DFT results

At the rev-vdW-DF2 level, an ordered monolayer of the carboxylic acid C5H10O2 (R-COOH → RCOO* + H*, R = butyl, H* on a surface anion) on (001) face of bare monoclinic HfO₂ (grafting density 2.53 molecules/nm², 2 per simulation cell) (remark: not checked against measurements; includes a rearrangement of the surface) shows a reaction energy per molecule (from the uncoated surface and the gas, negative if favourable) of -2.89 eV and a reaction energy per area (from the uncoated surface and the gas, negative if favourable) of -7.3 eV/nm².
According to r2SCAN+rVV10 on rev-vdW-DF2 geometries, an ordered monolayer of the thiol C2H6S (R-SH → RS* + ½ H2, R = ethyl) on adsorbate-free Cu(111) surface (grafting density 3.64 molecules/nm², 1 per simulation cell) (remark: not checked against measurements; without the metal adatoms that real thiolates bind) has a reaction energy per molecule (from the uncoated surface and the gas, negative if favourable) of -1.42 eV.